| compound | theory | remark | activation barrier from the adsorbed reactant [eV] |
|---|---|---|---|
| the reaction CH2NH2* → CHNH2* + H* on Ir(111) | r2SCAN+rVV10//rev-vdW-DF2 | the same calculation in rev-vdW-DF2 missed its lab check | 0.45 |
| scission of surface-bound CHCCH into surface-bound CHC and CH on Mo(110) | RPBE//rev-vdW-DF2 | - | 0.50 |
| decomposition of surface-bound CF3C(O)CO to surface-bound CC(CF3)O and oxygen adatom on Rh(211) | optB88-vdW//rev-vdW-DF2 | the same calculation in rev-vdW-DF2 missed its lab check | 0.74 |
| decomposition of surface-bound Ru(OH) to surface-bound RuO and hydrogen adatom on Ru(10-15) | RPBE//rev-vdW-DF2 | - | 0.88 |